Computed values

[rVV10] GeCr2SiTe6 (space group R3), +2.25% shear strain between [1-100] and [11-20]: calculated bandgap energy = 0.34 eV
[GLLB-SC] Al2Ga4InN8Y (space group No. 6), under uniaxial strain of +2.4% in the [100] direction, other dimensions fixed: calculated bandgap energy = 2.55 eV
[r²SCAN0] beta-silicon nitride (space group No. 176), P = 6 GPa: calculated bandgap energy = 7.01 eV [experimental value: Si3N4 (amorphous) at ambient pressure: band gap 5.0 eV (298 K)]
[PBEsol] cubic cadmium selenide (space group No. 216): calculated bandgap energy = 0.47 eV [experimental value: band gap 1.7 eV (zincblende, 300 K)]